Simulation summary

A neutral native vanadium interstitial in Mo₂VSe₆ (space group Cm, monoclinic) (27-atom cell) was studied in r2SCAN+rVV10, where its near-Fermi-level density of states (DOS, window half-width ≈ 0.4 eV) equals 0.142 states/eV per atom, its spin polarization near EF equals 39.76 %, its net magnetic moment of the simulation cell (spin only) equals 2.045 μ_B and its maximum spin magnetic moment on a single atom equals 2.189 μ_B. A neutral In vacancy (next to 4 As) in In4NAs3 (space group P-4m2) (32-atom cell, from the pure elements) was studied in PET-OMat-S (machine-learned potential), where its E_f equals 2.70 eV. Ru incorporated on the Ir sublattice (Ru_Ir) (site 1 of 3) in Ir₃PtGe₄ (space group Pm, monoclinic) (1 in 12) was studied in r2SCAN+SOC (remark: doubtful: it includes the strain energy of another functional's geometry), where its substitution energy equals 0.36 eV. Within DFT-PBEsol, neutral interstitial O (Oᵢ) in YPd₇Si₂ (space group I4/mmm, tetragonal) (30-atom cell, from the pure elements) is found to have an E_f of 0.27 eV. The (001) surface of Pt5Cu6Zn (space group Immm) (17.1 Å film) was studied in DFT-r2SCAN, where its calculated bandgap energy equals 0.00 eV. Within DFT-PBEsol, Na₂LiBiO₄ (space group Fmmm, orthorhombic) (remark: doubtful: it relaxed to a cell whose proportions differ from the given one's by over 8%) is found to have a photon energy at which the absorption coefficient reaches 10 μm⁻¹ of 2.234 eV, a reflectivity at 589 nm of 18.04 %, a refractive index at a wavelength of 589 nm of 2.394, an absorption index k at 589 nm of 0.406, a refractive index at a wavelength of 193 nm of 1.829 and an absorption index k at 193 nm of 1.211. Within DFT (LDA), La₅Ag₄Al (space group P4/mmm, tetragonal) is found to have a near-Fermi-level density of states (DOS, window half-width ≈ 0.2 eV) of 1.009 states/eV per atom. Within optPBE-vdW, In substituting for Cd (next to 1 S, 2 Se and 1 Te) in Cd5SSeTe3 (space group P1) (1 in 15) (remark: doubtful: it includes the strain energy of another functional's geometry) is found to have a substitution energy of 0.67 eV. In₁₅RuSb₁₆ (space group I4̄3m, cubic) was studied in DFT-HSE06, where its maximum spin magnetic moment on a single atom equals 0.029 μ_B. A neutral Se vacancy (next to 1 Hg and 3 Zn) in HgZn2S2Se (space group P3m1) (36-atom cell) was studied in PBE0, where its calculated widest DOS gap near the Fermi level EF equals 1.678 eV and its calculated energy separation between the highest filled and lowest empty states equals 1.678 eV. Sr incorporated on the Na sublattice (Sr_Na) in NaBaAgSnSe₄ (space group I4̄, tetragonal) (1 in 4) was studied in PBEsol+D3(BJ) (remark: doubtful: it includes the strain energy of another functional's geometry), where its substitution energy equals -1.10 eV. Within DFT-HSE06, a (110) film of Rh8Pt (about 11 Å thick ({100} on the underlying cubic axes)) is found to have a calculated bandgap energy of 0.00 eV. A neutral Nb-on-Fe antisite (Nb_Fe) in Nb₄FeP (space group P4/mcc, tetragonal) (24-atom cell) was studied in DFT-PBEsol, where its near-Fermi-level density of states (DOS, window half-width ≈ 0.4 eV) equals 1.002 states/eV per atom. Within DFT-HSE06, the (100) facet of Mn₂Zr₂CGe₂ (space group I4/mmm, tetragonal) (5.7 Å film) (remark: doubtful: it includes the strain energy of another functional's geometry) is found to have a surface energy σ of 1.77 J/m^2. In incorporated on the Ge sublattice (In_Ge) in Zr₃RuAl₃Ge₂ (space group P31m, trigonal) (1 in 6) was studied in DFT-r2SCAN, where its near-Fermi-level density of states (DOS, window half-width ≈ 0.4 eV) equals 0.504 states/eV per atom. Within DFT-PBEsol, OsSbTe (space group P2₁/c, monoclinic) is found to have a mean atomic volume of 22.1 Å³/atom.